Simulation summary

DFT-PBEsol gives a (100)-oriented AlAg surface [P4/mmm] (10.0-Å-thick slab) a calculated band gap of 0.0 eV.

DFT-PBEsol predicts that ordered In0.5Ga0.5P0.75As0.25 [Cm] has a calculated band gap of 0.4 eV.